Calculated properties

Crystal  System  Theory  Remark  Intrinsic-atomic-orbital (IAO) charge of Ga (ground state) [e]
Al2O3 film on the In0.5Ga0.5As(110) substrate  Ga atom (bonded to 1 H at 1.59 Å and 3 As at 2.43 to 2.50 Å; 1.2 Å into the In0.5Ga0.5As from the interface) in a stack  HSE06  one small model of the interface; the alloy is an ordered stand-in  0.06